We ran r²SCAN+rVV10 on CsVI3 [P63/mmc] and found that its K0 is 17 GPa. When CsAl₃F₁₀ [Immm] is calculated with r²SCAN+rVV10, the K0 is 59 GPa. We ran DFT-r2SCAN on NaLa(CO₃)₂ [Pmc2₁] and found that its K0 is 76 GPa. We ran DFT-PBE on TiFeSi [P6̄2m] (non-spin-polarized) and found that its K0 is 189 GPa.